First-principles data

- Al3 Ru1 Sc3 Sn2 (space group P-62m): HISS calculated band gap 0.00 eV
- Ca1 Cu1 N1 (space group P42/mmc): HSE06 calculated band gap 1.39 eV